First-principles data

| Formula | Symmetry | Case | lab value | Functional | Remark | Result |
|---|---|---|---|---|---|---|
| Ba2CoPtN | P4/mmm | under 2 GPa pressure | - | r2SCAN | - | mean atomic volume 22.4 Å³ per atom |
| Ag2ZnGeSe3Te | Ama2 | - | - | PBEsol | - | mean atomic volume 25.6 Å³ per atom |
| ordered HgS0.5Se0.5 | P3m1 | - | - | PET-MAD-S 1.6 (machine-learned potential) | - | G_Hill 14.20 GPa; modulus of elasticity (Hill average) 38.91 GPa; elastic stiffness c11 68.67 GPa; elastic stiffness c12 42.44 GPa; elastic stiffness c13 35.99 GPa; elastic stiffness c33 82.88 GPa |
| ScTiIr2 | P4/mmm | - | - | PET-OMat-S (machine-learned potential) | - | bulk modulus K 178 GPa |
| wurtzite zinc monosulfide | P6_3mc | -3% (11-20) biaxial strain | unstrained ZnS (wurtzite 2H, P63mc): density 4.09 g/cm³ (X-ray density); unstrained ZnS (wurtzite, P63mc): a = 3.811, c = 6.234 Å (300 K) | PBEsol | - | lattice parameter along the a axis 3.724 Å; cell length c 6.020 Å; calculated density 4.352 g/cm³; mean NN distance 2.289 Å; smallest first-neighbour distance of zinc 2.289 Å; maximum first-shell bond length around zinc 2.305 Å |
| Sr3Sc2TiO9 | P-3m1 | - | - | r2SCAN | - | calculated density 4.556 g/cm³; mean NN distance 2.157 Å; lattice parameter along the a axis 5.715 Å; cell length c 7.018 Å; ⟨d⟩ from the Ti site to its 6 NNs 1.943 Å |
| CCl3F3Sn | C2/m | - | - | r2SCAN-L | doubtful: it includes the strain energy of another functional's geometry | formation energy per atom -1.24 eV atom⁻¹ |
| Sr4PdCu3 | Pmm2 | - | - | MACE-MPA-0 (machine-learned potential) | without LO-TO splitting | highest-frequency Γ mode without LO–TO splitting 150 cm⁻¹ |
| Nb4ZnSnC2 | P-6m2 | - | - | BEEF-vdW | doubtful: it includes the strain energy of another functional's geometry | formation energy per atom -0.42 eV atom⁻¹ |
| Y2Co2CAl2 | C2/m | - | - | PBEsol | - | mean atomic volume 16.2 Å³ per atom |
| Pb3CdSeTe3 | Cm | +3% (001) biaxial strain | - | GLLB-SC | doubtful | directional harmonic mean hole mass ⟨1/mh*⟩⁻¹ 0.305 m_0 |
| Ti6ZnGa | Pm-3 | +4.5% (001) biaxial strain, out-of-plane dimension fixed | - | PBEsol | - | DOS within ~0.2 eV of EF 1.013 states/eV per atom; strain-induced change in total energy 49.66 meV atom⁻¹; mean in-plane normal stress in the tension-positive convention 11.23 GPa |
| Fr3Na2AgSbP | R3m | - | - | PBEsol | - | formation energy per atom -0.23 eV atom⁻¹ |
| TaMo3SSe7 | Pm | - | - | rev-vdW-DF2 | - | DOS within ~0.4 eV of EF 0.327 states/eV per atom |
| CP2OSe2 | P212121 | - | - | r2SCAN+D3(BJ) | - | calculated density 2.944 g/cm³; mean NN distance 1.741 Å; cell length c 14.31 Å; mean first-shell distance at the P site 1.986 Å |
| B5PAs3Sb | R3m | +3% (10-10) biaxial strain | - | r2SCAN | - | mean atomic volume 14.9 Å³ per atom |
| NbSn2Se6 | C2/m | under 1 GPa pressure | - | rev-vdW-DF2 | - | DOS within ~0.2 eV of EF 0.295 states/eV per atom |
| cubic SrTiO3 | Pm-3m | +2.4% biaxial strain in the (111) plane, other dimensions held | unstrained SrTiO3 (Pm-3m): band gap 3.2 eV (bulk) | evGW@r2SCAN | - | computed band gap Eg 4.06 eV |
| RuGaO3 | R-3 | - | - | PBEsol | - | formation energy per atom -1.31 eV atom⁻¹ |
| PdNiSn2 | P4mm | +3% (001) biaxial strain | - | LAK | - | DOS within ~0.2 eV of EF 0.386 states/eV per atom; average vF 5.945 10⁵ m/s |
| PtCu3Al6 | P3m1 | +2.4% biaxial strain in the (0001) plane | - | revTPSS | - | DOS within ~0.2 eV of EF 0.271 states/eV per atom |
| NiCuSn | I4mm | under 8 GPa pressure | - | PBEsol | - | lattice parameter along the a axis 3.199 Å; cell length c 7.900 Å; calculated density 9.898 g/cm³; mean NN distance 2.558 Å; ⟨d⟩ from the Ni site to its 10 NNs 2.613 Å |
| ZrPt7 | Fm-3m | - | - | PBEsol | - | mean atomic volume 15.5 Å³ per atom |
| LaCu2Ga | R-3m | - | - | mBEEF | - | computed band gap Eg 0.00 eV |